Simulation summary

[r2SCAN+SOC] TiRuSi [Pnma]: computed band gap = 0.00 eV
[HSE06] Cu4ZnCdAl2Te8 [Amm2]: computed band gap = 0.00 eV
[r2SCAN] KTaO3 [R-3], (10-11) surface, 13.6 Å film: computed band gap = 4.92 eV [lab value: bulk KTaO3 (perovskite, Pm-3m): band gap 3.6 eV]
[PBEsol] (1 0 0)-oriented Zn2Ga2Al3 surface [C2/m], film 22.8 angstroms in thickness: computed band gap = 0.00 eV
[r2SCAN] LaCuO3 [Pbcm]: computed band gap = 1.20 eV
[r2SCAN] ordered Ga0.75Al0.25P0.25As0.75 [Pmm2]: computed band gap = 1.46 eV
[HSE06] (1 0 0)-oriented Zr6MoRh surface [I4/mmm], film 7.0 angstroms in thickness: computed band gap = 0.00 eV
[HISS] Ti4AuZnC2 [P-6m2]: computed band gap = 0.00 eV
[LDA] (1 0 0)-oriented SrPd2P4 surface [I4/mmm], film 6.9 angstroms in thickness: computed band gap = 0.00 eV
[HSE06] VB2, (10-11) film, about 8 Å thick, with Ti for the outermost V: computed band gap = 0.00 eV
[WC] ordered NaBr0.25Cl0.75 [Pm-3m]: computed band gap = 4.75 eV
[HSE06] MgMnZn6 [Amm2], (010) surface, 8.3 Å film: computed band gap = 0.00 eV
[LDA] Ti3MoCo2Si3 [Amm2]: computed band gap = 0.00 eV
[HSE06] (0 1 0)-oriented Bi2InS4I surface [C2/m], film 9.8 angstroms in thickness: computed band gap = 2.33 eV
[r2SCAN] Ru2CuAl6 [C2/m], (100) surface, 8.4 Å film: computed band gap = 0.00 eV
[HSE06] K5PtAgO2 [P4/mmm]: computed band gap = 0.70 eV
[r2SCAN+D3(BJ)-ATM] MgZn4Se4Te [Imm2], (010) surface, 4.1 Å film: computed band gap = 2.50 eV
[HSE06] (11-20)-oriented Zr2WVC4 surface [R3m], film 7.9 angstroms in thickness: computed band gap = 0.00 eV
[HSE06] (0 1 0)-oriented Ni3Si4 surface [C2/m], film 9.0 angstroms in thickness: computed band gap = 0.00 eV
[HSE06] (10-10)-oriented YNi4Ga2Al surface [R-3m], film 4.6 angstroms in thickness: computed band gap = 0.00 eV
[LDA+U] (1 0 0)-oriented CdNiF4 surface [Cmmm], film 10.4 angstroms in thickness: computed band gap = 2.35 eV
[PBEsol+D3(BJ)] Cs2SbOF5 [I4mm]: computed band gap = 3.40 eV
[PBEsol] ScFe4Si2 [P42/mnm]: computed band gap = 0.00 eV
[HSE06] RbICl [P-1], (100) surface, 4.6 Å film: computed band gap = 3.04 eV
[r2SCAN+rVV10] Pb3SeTe2 [C2/c], (010) surface, 20.2 Å film: computed band gap = 0.76 eV
[sX-LDA] MgCuP [P63mc]: computed band gap = 0.56 eV
[HSEsol] PbAl2ZrO6 [P-3m1], (10-10) surface, 11.9 Å film: computed band gap = 3.06 eV
[HSE06] TiMo3, (010) film, about 9 Å thick ({110} on the underlying cubic axes), with Al for the outermost Ti: computed band gap = 0.00 eV
[r2SCAN] Y2PdGa2 [C2/m]: computed band gap = 0.00 eV
[HSE06] (0 1 0)-oriented Ti6C5O surface [C2/m], film 4.5 angstroms in thickness: computed band gap = 0.00 eV
[HSE06] Ca5N2S2 [C2/m]: computed band gap = 2.40 eV
[rev-vdW-DF2] (10-10)-oriented Nb6CN2 surface [P-31m], film 18.4 angstroms in thickness: computed band gap = 0.00 eV